DFT results

formula; case; functional; remark; result
SiO2 (amorphous, dried, strained exposed Si, 1.4 free OH/nm²); reaction SiHCl3 → SiHCl2* + Cl* (opening one of the surface's Si-O bonds), 1.45 nm² cell, gas at 10 Pa; transition-state theory on rev-vdW-DF2//r2SCAN+rVV10; "this method missed its lab check on sticking probabilities; one patch of a glass that a learned potential made; the slab has a lower form"; "Arrhenius activation energy of the reaction from the adsorbed state (250 °C) 0.32 eV; log10 of the rate constant of the reaction from the adsorbed state in s⁻¹ (250 °C) 8.4; log10 of the reverse rate constant in s⁻¹ (250 °C) 2.2; log10 of the forward rate per site in s⁻¹, ignoring the reverse reaction (250 °C) 0.5"
amorphous Si3N4 surface with 4.3 NH2 nm⁻² and 4.3 NH nm⁻²; "reaction N-H* + Ru(dmpd)2 → N-Ru(dmpd)* + Hdmpd (Ru(dmpd)2 = bis(2,4-dimethylpentadienyl)ruthenium) at a full inhibitor layer of acetic acid (bound by AcOH + NH2* → C2H3O2* + NH3; 4.3 per nm²), 1.16 nm² cell, gas at 10 Pa"; transition-state theory on rev-vdW-DF2//r2SCAN+rVV10; "not checked against measurements; a higher saddle may lie on the way; a spectator ligand has slipped on or left its metal; its edge-sharing tetrahedra may be unusually reactive; one patch of a glass that a learned potential made; the slab has a lower form; with estimated vibrations"; "Arrhenius activation energy of the reaction from the adsorbed state (250 °C) 3.42 eV; log10 of the rate constant of the reaction from the adsorbed state in s⁻¹ (250 °C) -20.1; log10 of the reverse rate constant in s⁻¹ (250 °C) 9.2; log10 of the reaction probability per collision (250 °C) -33.7"